BaAc<sub>2</sub>Mn<sub>2</sub>O<sub>7</sub> in I4/mmm, tetragonal was studied in r2SCAN+U, where its wavelength of the reflectance dip equals 600 nm and its reflectivity at the bottom of the spectral dip equals 8 %.
Within DFT-r2SCAN, Ca<sub>3</sub>Cu<sub>2</sub>In<sub>4</sub> in C2/m, monoclinic is found to have a wavelength of the reflectance dip of 410 nm and a reflectivity at the bottom of the spectral dip of 44 %.
Within DFT-r2SCAN, BaLaIn<sub>6</sub> in Pmm2, orthorhombic is found to have a wavelength of the reflectance dip of 420 nm and a reflectivity at the bottom of the spectral dip of 60 %.
Within DFT-r2SCAN, Mg<sub>3</sub>Rh<sub>3</sub>Ge in R-3m, rhombohedral is found to have a wavelength of the reflectance dip of 700 nm and a reflectivity at the bottom of the spectral dip of 54 %.
Within DFT-r2SCAN, LaSc<sub>2</sub>Pd<sub>4</sub>Zn in R-3m, rhombohedral is found to have a wavelength of the reflectance dip of 560 nm and a reflectivity at the bottom of the spectral dip of 39 %.
Sr2MgGa3Sn4 in P-4m2 was studied in DFT-r2SCAN, where its wavelength of the reflectance dip equals 710 nm and its reflectivity at the bottom of the spectral dip equals 54 %.
Within DFT-r2SCAN, TmAu<sub>2</sub> in I4/mmm, tetragonal is found to have a wavelength of the reflectance dip of 430 nm and a reflectivity at the bottom of the spectral dip of 37 %.
Within DFT-r2SCAN, Ba<sub>2</sub>Cu<sub>3</sub> in R-3m, rhombohedral is found to have a wavelength of the reflectance dip of 520 nm and a reflectivity at the bottom of the spectral dip of 37 %.
Within DFT-r2SCAN, MgZr<sub>2</sub>Rh<sub>2</sub> in P4/mbm, tetragonal is found to have a wavelength of the reflectance dip of 440 nm and a reflectivity at the bottom of the spectral dip of 45 %.
Within DFT-r2SCAN, TiCr<sub>2</sub>Mn<sub>3</sub> in P4/mmm, tetragonal is found to have a wavelength of the reflectance dip of 490 nm and a reflectivity at the bottom of the spectral dip of 38 %.
La5Al5Sn in P-6m2 was studied in DFT-r2SCAN, where its wavelength of the reflectance dip equals 490 nm and its reflectivity at the bottom of the spectral dip equals 54 %.
ScPdCuIn in F-43m was studied in DFT-r2SCAN, where its wavelength of the reflectance dip equals 440 nm and its reflectivity at the bottom of the spectral dip equals 29 %.
CaLaRhCu in Amm2, orthorhombic was studied in DFT-r2SCAN, where its wavelength of the reflectance dip equals 440 nm and its reflectivity at the bottom of the spectral dip equals 45 %.
Mg<sub>5</sub>IrAu in P4/mmm, tetragonal was studied in DFT-r2SCAN, where its wavelength of the reflectance dip equals 480 nm and its reflectivity at the bottom of the spectral dip equals 55 %.
Within DFT-r2SCAN, Sc<sub>4</sub>CSe<sub>2</sub>S in P2/m, monoclinic is found to have a wavelength of the reflectance dip of 700 nm and a reflectivity at the bottom of the spectral dip of 24 %.
HfAuAl in P-62m, hexagonal was studied in DFT-r2SCAN, where its wavelength of the reflectance dip equals 480 nm and its reflectivity at the bottom of the spectral dip equals 47 %.
Within DFT-r2SCAN, Y<sub>3</sub>Ir<sub>2</sub>In<sub>4</sub> in P-6, hexagonal is found to have a wavelength of the reflectance dip of 400 nm and a reflectivity at the bottom of the spectral dip of 45 %.
Within r2SCAN+rVV10, Ba2CoIr in R3m is found to have a wavelength of the reflectance dip of 500 nm and a reflectivity at the bottom of the spectral dip of 38 %.
Within DFT-r2SCAN, ordered Hf<sub>0.5</sub>Zr<sub>0.5</sub>PtCuIn in P-4m2, tetragonal is found to have a wavelength of the reflectance dip of 460 nm and a reflectivity at the bottom of the spectral dip of 41 %.
Within DFT-r2SCAN, LaAuIn in Pnma is found to have a wavelength of the reflectance dip of 740 nm and a reflectivity at the bottom of the spectral dip of 51 %.
Within DFT-r2SCAN, Mg<sub>3</sub>Mo<sub>2</sub>Al<sub>18</sub> in Fd-3m, cubic is found to have a wavelength of the reflectance dip of 520 nm and a reflectivity at the bottom of the spectral dip of 65 %.
Within DFT-r2SCAN, Ti3TaRh2 in P4/mmm is found to have a wavelength of the reflectance dip of 500 nm and a reflectivity at the bottom of the spectral dip of 47 %.
Within DFT-r2SCAN, Y<sub>2</sub>PdAg in P2<sub>1</sub>/m, monoclinic is found to have a wavelength of the reflectance dip of 400 nm and a reflectivity at the bottom of the spectral dip of 33 %.
ScGa<sub>3</sub> in P6<sub>3</sub>/mmc, hexagonal was studied in DFT-r2SCAN, where its wavelength of the reflectance dip equals 660 nm and its reflectivity at the bottom of the spectral dip equals 62 %.
Y<sub>2</sub>MgCu<sub>3</sub> in P-3m1, trigonal was studied in DFT-r2SCAN, where its wavelength of the reflectance dip equals 430 nm and its reflectivity at the bottom of the spectral dip equals 31 %.
Within DFT-r2SCAN, Yb<sub>2</sub>Au<sub>3</sub>Sn<sub>2</sub> in R-3m, rhombohedral is found to have a wavelength of the reflectance dip of 670 nm and a reflectivity at the bottom of the spectral dip of 56 %.
Sr<sub>2</sub>Pt<sub>3</sub>GaAl<sub>4</sub> in P-4m2, tetragonal was studied in DFT-r2SCAN, where its wavelength of the reflectance dip equals 720 nm and its reflectivity at the bottom of the spectral dip equals 63 %.
B6C in R-3m was studied in DFT-r2SCAN, where its wavelength of the reflectance dip equals 650 nm and its reflectivity at the bottom of the spectral dip equals 30 %.
RhTeS<sub>2</sub> in R-3m, rhombohedral was studied in DFT-r2SCAN, where its wavelength of the reflectance dip equals 490 nm and its reflectivity at the bottom of the spectral dip equals 41 %.
WFe2 in Fd-3m was studied in DFT-r2SCAN, where its wavelength of the reflectance dip equals 700 nm and its reflectivity at the bottom of the spectral dip equals 55 %.
Within DFT-r2SCAN, Zr2CN in C2/c is found to have a wavelength of the reflectance dip of 510 nm and a reflectivity at the bottom of the spectral dip of 18 %.
Within DFT-r2SCAN, CaPd<sub>3</sub> in Pm-3m, cubic is found to have a wavelength of the reflectance dip of 610 nm and a reflectivity at the bottom of the spectral dip of 47 %.